When Y₃Au₃Se₄S₂ [R3] is calculated with PBE, the energy of formation is -1.07 eV/atom.

When an ultrathin sheet of FeAsTe₃ is calculated with RPBE, the net moment is 0.15 μB/atom.

When the (101) surface of Cu2GeSe4 [I-42m] (4.8 Å film) is calculated with PBE (remark: doubtful: it includes the strain energy of another functional's geometry), the surface energy is 0.30 J/m2.

When a (100) slab of Ru-Cu-Al compound Ru₂CuAl₆ [C2/m] (d_slab = 12.5 Å) is calculated with PBEsol, the surface energy is 1.74 J/m2.

When a Gd-for-La substitution (GdLa) in lanthanum cobalt germanide LaCo₂Ge₂ [I4/mmm] (1/5 substitution) is calculated with LDA+U, the density of states within about 0.4 eV of the Fermi level is 0.857 states/eV per atom, the spin polarisation near the Fermi level is 0.85 %, the net spin moment of the cell is 7.292 μB and the largest spin moment on one atom is 7.096 μB.

We ran optB88-vdW on a sheet of InSe [R3m] (1 layer) (remark: doubtful: it includes the strain energy of another functional's geometry) and found that its energy of formation is -0.43 eV/atom.

We ran PBE on a neutral C-site vacancy (VC) in In₂CS [R3m] (28-site supercell) and found that its mean outward shift of the defect site's first shell of neighbours is 0.040 Å and its largest shift of a host atom is 0.733 Å.

We ran r2SCAN on V substituting for Si in Li2Si2O5 [P2] (1 in 8) and found that its net spin moment of the cell is 1 μB and its largest spin moment on one atom is 0.953 μB.